- AgAsSe2 (#99): DFT-r2SCAN intraband plasma frequency 0.77 eV, root-mean-square Fermi velocity 4.24 ×10⁵ m/s, λ × ρ_0 411 ×10⁻¹⁶ Ω m², min. plasma freq. 0.26 eV, largest principal value of ω_p 0.92 eV, ρλ along the most favorable axis 289 ×10⁻¹⁶ Ω m²
- GaAu3Ca2Ge4 (#115): DFT-r2SCAN intraband plasma frequency 4.27 eV, root-mean-square Fermi velocity 7.92 ×10⁵ m/s, λ × ρ_0 22.9 ×10⁻¹⁶ Ω m², min. plasma freq. 2.52 eV, largest principal value of ω_p 4.91 eV, ρλ along the most favorable axis 18.1 ×10⁻¹⁶ Ω m²
- PtRhNbTa (#47): DFT-r2SCAN intraband plasma frequency 6.87 eV, root-mean-square Fermi velocity 6.62 ×10⁵ m/s, λ × ρ_0 7.32 ×10⁻¹⁶ Ω m², min. plasma freq. 6.68 eV, largest principal value of ω_p 7.10 eV, ρλ along the most favorable axis 7.13 ×10⁻¹⁶ Ω m²
- ZnZr2 (#139): DFT-r2SCAN intraband plasma frequency 4.05 eV, root-mean-square Fermi velocity 3.71 ×10⁵ m/s, λ × ρ_0 12.0 ×10⁻¹⁶ Ω m², min. plasma freq. 3.33 eV, largest principal value of ω_p 4.37 eV, ρλ along the most favorable axis 10.5 ×10⁻¹⁶ Ω m²
- AlMg4Ba2Ge3 (#115): DFT-r2SCAN intraband plasma frequency 3.52 eV, root-mean-square Fermi velocity 5.99 ×10⁵ m/s, λ × ρ_0 29.5 ×10⁻¹⁶ Ω m², min. plasma freq. 0.85 eV, largest principal value of ω_p 4.27 eV, ρλ along the most favorable axis 20.7 ×10⁻¹⁶ Ω m²
- Ni3Mg2La (#191): DFT-r2SCAN intraband plasma frequency 4.18 eV, root-mean-square Fermi velocity 5.51 ×10⁵ m/s, λ × ρ_0 15.9 ×10⁻¹⁶ Ω m², min. plasma freq. 3.49 eV, largest principal value of ω_p 5.29 eV, ρλ along the most favorable axis 10.7 ×10⁻¹⁶ Ω m²
- CuGd2Si3 (#69): DFT-r2SCAN intraband plasma frequency 2.42 eV, root-mean-square Fermi velocity 4.19 ×10⁵ m/s, λ × ρ_0 37.8 ×10⁻¹⁶ Ω m², min. plasma freq. 2.17 eV, largest principal value of ω_p 2.62 eV, ρλ along the most favorable axis 32.6 ×10⁻¹⁶ Ω m²
- RhPtZn3Sn2 (P63/mmc): DFT-r2SCAN intraband plasma frequency 5.51 eV, root-mean-square Fermi velocity 7.82 ×10⁵ m/s, λ × ρ_0 13.0 ×10⁻¹⁶ Ω m², min. plasma freq. 4.48 eV, largest principal value of ω_p 5.96 eV, ρλ along the most favorable axis 11.1 ×10⁻¹⁶ Ω m²